Calculated properties

Compound & System & Theory & Remark & log10 of the forward rate constant in s⁻¹ at 200 °C, per site at unit coverages & log10 of the forward rate constant in s⁻¹ at 300 °C, per site at unit coverages & log10 of the forward rate constant in s⁻¹ at 400 °C, per site at unit coverages & Base-10 logarithm of the per-site reverse rate constant in s⁻¹ at 300 °C and unit coverages \\
\hline
NH$_3$* + Cl* → NH$_2$* + HCl* on Rh(211) predosed to 5.6 Cl per nm² & simulation cell of 1.07 nm² in the surface plane & harmonic transition-state theory on r2SCAN+rVV10//rev-vdW-DF2 & the same calculation in rev-vdW-DF2 missed its lab check on clean surfaces' barriers; the layer rearranges into a higher form than its reference, and a lower one may exist; the slab's lower magnetic state isn't used & -4.7 & -1.7 & 0.4 & 8.3 \\